1. Pt$_2$Au [P$\bar{3}$m1, No. 164]: r2SCAN resistivity times mean free path, ρλ (in the basal plane) 5.039 10⁻¹⁶ Ω m², resistivity times mean free path, ρλ (along c) 8.288 10⁻¹⁶ Ω m²
2. LaNiSi$_2$ [R3m, No. 160]: PBEsol resistivity times mean free path, ρλ (in the basal plane) 15.76 10⁻¹⁶ Ω m², resistivity times mean free path, ρλ (along c) 22.77 10⁻¹⁶ Ω m²
3. Al2PdV [No. 123]: r2SCAN resistivity times mean free path, ρλ (in the basal plane) 12.29 10⁻¹⁶ Ω m², resistivity times mean free path, ρλ (along c) 10.43 10⁻¹⁶ Ω m²
4. Mg$_4$RhCu [P4/mmm, No. 123]: PBEsol resistivity times mean free path, ρλ (in the basal plane) 12.14 10⁻¹⁶ Ω m², resistivity times mean free path, ρλ (along c) 15.14 10⁻¹⁶ Ω m², Poisson's ratio (Hill average) 0.253, longitudinal speed of sound in a polycrystal 5.183 km/s, transverse speed of sound in a polycrystal 2.981 km/s, elastic Debye temperature 383.5 K
5. niobium [Im$\bar{3}$m, No. 229], under biaxial strain of +2% in the (001) plane: SG4 resistivity times mean free path, ρλ (in the basal plane) 4.016 10⁻¹⁶ Ω m², resistivity times mean free path, ρλ (along c) 3.751 10⁻¹⁶ Ω m², energy relative to the unstrained cell 9.288 meV/atom, mean in-plane stress, positive in tension 3.910 GPa
6. VMoAs$_2$ [P$\bar{3}$m1, No. 164], lattice fixed to that of VMoP$_2$: PBEsol resistivity times mean free path, ρλ (in the basal plane) 13.81 10⁻¹⁶ Ω m², resistivity times mean free path, ρλ (along c) 12.16 10⁻¹⁶ Ω m²
7. TiCoAgCu [P4mm, No. 99], at 2 GPa: r2SCAN resistivity times mean free path, ρλ (in the basal plane) 10.51 10⁻¹⁶ Ω m², resistivity times mean free path, ρλ (along c) 11.81 10⁻¹⁶ Ω m²
8. TiZrIn [I4mm, No. 107]: PBEsol resistivity times mean free path, ρλ (in the basal plane) 11.99 10⁻¹⁶ Ω m², resistivity times mean free path, ρλ (along c) 55.49 10⁻¹⁶ Ω m²
9. CaF2-type cobalt disilicide, uniaxial strain ε = -2% along [111]: PBEsol resistivity times mean free path, ρλ (in the basal plane) 9.360 10⁻¹⁶ Ω m², resistivity times mean free path, ρλ (along c) 9.160 10⁻¹⁶ Ω m², energy relative to the unstrained cell 4.488 meV/atom, uniaxial stress, positive in tension -5.559 GPa
10. NbRu [P4/nmm, No. 129]: PBEsol resistivity times mean free path, ρλ (in the basal plane) 7.272 10⁻¹⁶ Ω m², resistivity times mean free path, ρλ (along c) 16.92 10⁻¹⁶ Ω m²
11. ScLiGa$_2$ [R$\bar{3}$m, No. 166], lattice fixed to that of ScCuGa$_2$: PBEsol resistivity times mean free path, ρλ (in the basal plane) 15.53 10⁻¹⁶ Ω m², resistivity times mean free path, ρλ (along c) 13.73 10⁻¹⁶ Ω m²
12. CaRhAs [P$\bar{6}$m2, No. 187]: PBEsol resistivity times mean free path, ρλ (in the basal plane) 7.841 10⁻¹⁶ Ω m², resistivity times mean free path, ρλ (along c) 20.95 10⁻¹⁶ Ω m²
13. BaSrAuGe [R3m, No. 160]: r2SCAN resistivity times mean free path, ρλ (in the basal plane) 23.36 10⁻¹⁶ Ω m², resistivity times mean free path, ρλ (along c) 114.4 10⁻¹⁶ Ω m²
14. WVC$_2$ [R$\bar{3}$m, No. 166], lattice fixed to that of WTiC$_2$: PBEsol resistivity times mean free path, ρλ (in the basal plane) 5.851 10⁻¹⁶ Ω m², resistivity times mean free path, ρλ (along c) 6.210 10⁻¹⁶ Ω m²
15. tantalum diboride [I4$_1$/amd, No. 141]: PBEsol resistivity times mean free path, ρλ (in the basal plane) 5.838 10⁻¹⁶ Ω m², resistivity times mean free path, ρλ (along c) 6.586 10⁻¹⁶ Ω m², Poisson's ratio (Hill average) 0.224, longitudinal speed of sound in a polycrystal 7.011 km/s, transverse speed of sound in a polycrystal 4.182 km/s, elastic Debye temperature 662.0 K [measured: TaB2 (P6/mmm): Debye temperature = 452 K (calorimetric, low-temperature heat capacity)]
16. La2YSn [P4/mmm]: r2SCAN resistivity times mean free path, ρλ (in the basal plane) 17.05 10⁻¹⁶ Ω m², resistivity times mean free path, ρλ (along c) 15.79 10⁻¹⁶ Ω m²
17. ScLi2Sb [P4/mmm], on the lattice of ScAg2Sb: r2SCAN resistivity times mean free path, ρλ (in the basal plane) 25.80 10⁻¹⁶ Ω m², resistivity times mean free path, ρλ (along c) 55.60 10⁻¹⁶ Ω m²
18. Ta4Mo [R-3m]: PBEsol resistivity times mean free path, ρλ (in the basal plane) 5.883 10⁻¹⁶ Ω m², resistivity times mean free path, ρλ (along c) 7.037 10⁻¹⁶ Ω m², Poisson's ratio (Hill average) 0.352, longitudinal speed of sound in a polycrystal 4.467 km/s, transverse speed of sound in a polycrystal 2.135 km/s, elastic Debye temperature 277.5 K
19. rocksalt zirconium nitride, under biaxial strain of -3% in the (111) plane: r2SCAN resistivity times mean free path, ρλ (in the basal plane) 6.990 10⁻¹⁶ Ω m², resistivity times mean free path, ρλ (along c) 6.926 10⁻¹⁶ Ω m², energy relative to the unstrained cell 31.29 meV/atom, mean in-plane stress, positive in tension -14.77 GPa
20. BaLaPd$_2$ [P4/mmm, No. 123]: r2SCAN resistivity times mean free path, ρλ (in the basal plane) 14.54 10⁻¹⁶ Ω m², resistivity times mean free path, ρλ (along c) 24.32 10⁻¹⁶ Ω m²
21. V$_3$Mo$_2$ [I4/mmm, No. 139]: PBEsol resistivity times mean free path, ρλ (in the basal plane) 5.165 10⁻¹⁶ Ω m², resistivity times mean free path, ρλ (along c) 7.017 10⁻¹⁶ Ω m², Poisson's ratio (Hill average) 0.389, longitudinal speed of sound in a polycrystal 6.056 km/s, transverse speed of sound in a polycrystal 2.583 km/s, elastic Debye temperature 362.5 K
22. α-tantalum, uniaxial strain ε = +2% along [001]: BEEF-vdW resistivity times mean free path, ρλ (in the basal plane) 4.290 10⁻¹⁶ Ω m², resistivity times mean free path, ρλ (along c) 4.566 10⁻¹⁶ Ω m², energy relative to the unstrained cell 2.295 meV/atom, uniaxial stress, positive in tension 2.354 GPa
23. PtAu [P$\bar{3}$m1, No. 164]: PBEsol resistivity times mean free path, ρλ (in the basal plane) 6.220 10⁻¹⁶ Ω m², resistivity times mean free path, ρλ (along c) 10.28 10⁻¹⁶ Ω m²
24. La$_2$YGe [P4/mmm, No. 123]: r2SCAN resistivity times mean free path, ρλ (in the basal plane) 13.93 10⁻¹⁶ Ω m², resistivity times mean free path, ρλ (along c) 13.31 10⁻¹⁶ Ω m²